Calculated properties

With r2SCAN, we obtain for Rh2TlPb (space group Fm-3m, no. 225) a density ρ of 14.05 g/cm3, a cohesive energy (E_coh) of 3.87 eV atom⁻¹ and a density of states at the Fermi level of 0.75 per eV per atom.